Simulation summary

monoclinic zirconium oxide, zirconium-site germanium next to oxygen-site carbon (GeZr–CO), charge -1, spin 1/2, on the O site with 4 Zr at a mean 2.21 Å, about C1 symmetry, nucleus: Zr with 6 O at 2.07 to 2.29 Å and 1 C at 2.50 Å, 2.5 Å from the atom with the most spin | PBEsol on HSE06 geometries (remark: this charge is never the stable one; the isotropic part is numerically unsure by about 3 MHz; the isotropic part lacks core polarization) | ⁹¹Zr Fermi contact term A_iso -7.20 MHz
ordered Hf0.5Zr0.5O2 in Pc, hafnium-site yttrium next to hafnium-site tungsten (YHf–WHf), polar orthorhombic phase, Hf and Zr in alternate (001) planes, charge -1, spin 1, about C1 symmetry, nucleus: Zr with 7 O at 2.04 to 2.31 Å, 3.43 Å from the atom with the most spin | DD-PBE0 on HSE06 geometries (remark: hardly checked against measurements for such a metal; the isotropic part is numerically unsure by about 3 MHz; the isotropic part lacks core polarization) | ⁹¹Zr Fermi contact term A_iso -4.79 MHz
zircon-type ZrSiO4, oxygen-site nitrogen (NO), charge +3, spin 1, about C1 symmetry, nucleus: Zr with 8 O at 2.02 to 2.71 Å, 3.68 Å from the atom with the most spin | r²SCAN on HSE06 geometries (remark: this charge is never the stable one; a lower, rearranged state exists; the isotropic part is numerically unsure by about 3 MHz; the isotropic part lacks core polarization; in a test radical the isotropic part was over 25% off the all-electron value) | ⁹¹Zr Fermi contact term A_iso -1.07 MHz